Calculated properties

At the hybrid DFT (HSE06) level, orthorhombic PZO (PbZrO3) (Imma, no. 74) shows a calculated smallest direct gap of 3.311 eV.

According to HSE06+D3(BJ), trigonal ordered In0.5Ga0.5Te (P3m1, no. 156) (-1.2% isotropic strain within the (0001) plane) has a calculated smallest direct gap of 1.183 eV, an energy relative to the unstrained cell of 2.400 meV/atom and a mean in-plane stress, positive in tension of -1.050 GPa.